[HSE06] interstitial H in amorphous In-Ga-Zn oxide (In:Ga:Zn = 5:1:3) (remark: a learned potential made the glass; not checked against measurements; the RPA puts such levels lower in energy; some of its traps are shallow in r2SCAN, and may ionise in a larger cell): standard deviation over sites of the transition level (+1/-1) = 0.17 eV
[r2SCAN] single F-for-O substitution in an amorphous oxide with cation composition In:Ga:Zn = 3:1:2 (remark: a learned potential made the glass; not checked against measurements; some sites trap no further electrons; some of its traps are shallow in r2SCAN, and may ionise in a larger cell): standard deviation over sites of the transition level (+1/-1) = 0.38 eV
[HSE06 (relaxed in HSE06)] nitrogen incorporated in place of oxygen in an amorphous Ga-Zn-O network (Ga-to-Zn ratio of 1 to 1) (remark: a learned potential made the glass; not checked against measurements, and a related check on crystals missed): standard deviation over sites of the transition level (+1/-1) = 0.30 eV, standard deviation over sites of the transition level (+1/0) = 0.41 eV, standard deviation over sites of the transition level (0/-1) = 0.28 eV, standard deviation over sites of the transition level above valence band (+1/-1) = 0.26 eV, standard deviation over sites of the transition level above valence band (+1/0) = 0.35 eV, standard deviation over sites of the transition level above valence band (0/-1) = 0.29 eV